Calculated properties

Crystal	Symmetry	System	Functional	Remark	Result
tetragonal ZnCdMg2Te4	I-42m, No. 121	neutral Vac_{Zn}, supercell of 32 atoms	PBEsol	doubtful	net spin moment of the cell 0.238 μB; largest spin moment on one atom 0.039 μB
triclinic Nb3CaO8	P1, No. 1	-	PBEsol	doubtful: it relaxed to a cell whose proportions differ from the given one's by over 8%	density of states within about 0.4 eV of the Fermi level 0.266 states/eV per atom
monoclinic Bi4S5Se	C2/m, No. 12	-	PET-OMat-S+D3(BJ) (machine-learned potential)	-	formation energy -0.37 eV per atom
tetragonal NaK2SbO4 (100)	I-4, No. 82	9.2 Å slab	PBEsol	-	mean distance to the nearest neighbour 2.122 Å; distance between the film's outermost nuclei 7.931 Å; shortest distance between two atoms 1.879 Å
monoclinic Ge11SiC4	Pm, No. 6	neutral Vac_{Ge} (site 5 of 11), supercell of 48 atoms	r²SCAN	-	mean outward shift of the defect site's first shell of neighbours -0.575 Å; largest shift of a host atom 1.900 Å
tetragonal YB4	P4/mbm, No. 127	Ta_{Y}, 1 out of 8	PBEsol	-	density of states within about 0.4 eV of the Fermi level 0.131 states/eV per atom
monoclinic Ge4Se3Te	Pm, No. 6	neutral Vac_{Se} (site 1 of 3), 32-atom cell, μ_i = μ_i(pure element)	SCAN	doubtful: it includes the strain energy of another functional's geometry	formation energy 2.33 eV
trigonal Ga4In4P3As5	P3m1, No. 156	Be_{Ga} (site 3 of 4), 1 out of 12	r²SCAN	-	substitution energy 0.80 eV
tetragonal IrMo (110)	P4/mmm, No. 123	9.7 Å slab	r²SCAN	-	surface energy 3.39 J/m²
orthorhombic AlV3Ti2	Amm2, No. 38	-	r²SCAN	-	bulk modulus 145 GPa
Rb2CuTaSe4	Fddd	-	PBEsol	-	formation energy -0.93 eV per atom
orthorhombic CrFCl2	Immm, No. 71	-	rVV10	-	largest spin moment on one atom 2.445 μB
trigonal Cr4Mo3V2 (10-10)	P-3m1, No. 164	3.6 Å slab	r²SCAN	-	density of states within about 0.2 eV of the Fermi level 1.075 states/eV per atom
β-Pt3Nb	-	Bi_{Nb} (site 2 of 2), 1 out of 8	r²SCAN	-	density of states within about 0.4 eV of the Fermi level 0.493 states/eV per atom
tetragonal NiRhMg4	I422, No. 97	neutral Vac_{Mg}, 24-atom cell, μ_i = μ_i(pure element)	PBEsol	-	formation energy 2.08 eV
rhombohedral GaInRh3S2	R-3m, No. 166	-	mBEEF	-	volume 16.8 Å³ per atom
CaNi2Cu4	I4/mmm	(101) surface, 11.3 Å film	N12	doubtful: it includes the strain energy of another functional's geometry	surface energy 1.60 J/m²
trigonal Sn5Ge7	P3, No. 143	Ga_{Sn} (next to 1 Ge and 3 Sn), 1 out of 15	HSE06	-	substitution energy 0.00 eV
orthorhombic Ti5GeSi2	Fmmm, No. 69	Sn_{Si}, 1 out of 8	r²SCAN	-	substitution energy 1.93 eV
monoclinic HfTl2Se3 (010)	P21/m, No. 11	5.9 Å slab	HISS	-	calculated band gap 2.49 eV
monoclinic MoW3Nb3	Cm, No. 8	Cr_{W} (site 1 of 3), 1 out of 12	r2SCAN+rVV10	-	density of states within about 0.4 eV of the Fermi level 0.607 states/eV per atom
monoclinic TiLa2MgO6	C2/m, No. 12	N_{O} (5-fold site), 1 out of 18	r2SCAN+D3(BJ)	-	net spin moment of the cell 1 μB; largest spin moment on one atom 0.656 μB
rhombohedral TiCaO3	R-3, No. 148	neutral Vac_{O}, 40-atom cell, μ_i = μ_i(pure element)	LDA	doubtful: it includes the strain energy of another functional's geometry	formation energy 6.32 eV
Ti2Sn	P63/mmc	Mg substituting for Ti (11-fold site), 1 in 24	r²SCAN	-	lattice constant a 4.730 Å; lattice constant c 5.654 Å; mean distance from the doped site to its 11 nearest neighbours 2.953 Å; change in volume per atom 0.631 %
rhombohedral Sb2SSe2	R3m, No. 160	atomically thin sheet, 2-layer-thick film	r2SCAN+D3(BJ)	doubtful	ionization energy 5.88 eV
hexagonal GaYO3	P63cm, No. 185	-	HSE06	-	formation energy -2.86 eV per atom
monoclinic Au3AgCs6I2	C2, No. 5	-	WC	doubtful: it includes the strain energy of another functional's geometry	energy of mixing from Cs3Au2I and Cs3Ag2I in the C2/c structure 0.227 meV/atom
tetragonal In3NiSc4	P4/mmm, No. 123	Pb_{In} (site 1 of 2), 1 out of 12	PBEsol	-	density of states within about 0.4 eV of the Fermi level 0.713 states/eV per atom; spin polarisation near the Fermi level 7.92 %; largest spin moment on one atom 0.357 μB
orthorhombic Pd5PtLa2	Pbam, No. 55	neutral La_{Pd} (site 1 of 3), 32-atom cell, μ_i = μ_i(pure element)	SOGGA	doubtful: it includes the strain energy of another functional's geometry	formation energy 0.48 eV
triclinic Ga2Au8Mg	P-1, No. 2	-	MS1	-	density of states within about 0.4 eV of the Fermi level 0.254 states/eV per atom
hexagonal Ir3Ti4 (0001)	P63/m, No. 176	11.0 Å slab	PBEsol	-	calculated band gap 0.00 eV
tetragonal Zr2HfCN2 (110)	I4/mmm, No. 139	4.6 Å slab	r2SCAN+D3(BJ)	-	density of states within about 0.2 eV of the Fermi level 0.441 states/eV per atom